Compound	Space group	Case	Theory	Remark	Calculated Eg [eV]
Co3Mn (111)	Pm-3m	3.9-Å-thick slab	RPBE	doubtful	0.00